Calculated properties

Q: What does DFT (r2SCAN) give for ordered Sc0.5Al0.5N (P-4m2, No. 115) (-1% biaxial strain in the (110) plane)?
A: The strain normal to the (110) plane is 1.310 %.

Q: What does DFT (r2SCAN) give for Mg3Pt2Au (P4/mmm, No. 123) (-0.75% biaxial strain in the (110) plane)?
A: The strain normal to the (110) plane is 0.702 %.